Calculated properties

compound, space group, method, calculated energy gap [eV], lab value
GaGeO3, P-31m, DD-r2SCANH with spin-orbit coupling, 5.2, -
UCu4Si2 (uranium copper silicide), "Pnnm, orthorhombic", r²SCAN, 0.0, -
CaAg2S2 (calcium silver sulfide), "P-3m1, trigonal", DD-r2SCANH with spin-orbit coupling, 2.2, -
TiPd4In3 intermetallic, "I4/mmm, tetragonal", r²SCAN, 0.0, -
Ba2La2O5 (barium lanthanum oxide), "C2/m, monoclinic", HSE06, 4.2, -
forsterite (Mg2SiO4), -, r2SCANh, 6.6, "band gap = 8.8 eV (forsterite, olivine, approximate)"
Cd3ZnS4 (cadmium zinc sulfide), "P-43m, cubic", an optimally tuned hybrid with spin-orbit coupling, 2.9, -
Sr3SnCl8 (strontium tin chloride), "I4/mmm, tetragonal", HSE06, 4.7, -
Cd4BeTe5 (cadmium beryllium telluride), "I-4m2, tetragonal", HSE06, 1.8, -
FeNbTe3 (iron niobium telluride), "P21/m, monoclinic", HSE06, 0.3, -
Y2W2O9 (yttrium tungsten oxide), "P21/c, monoclinic", HSE06, 4.7, -
TiZr3Ge4O12, "Pm, monoclinic", HSE06, 3.8, -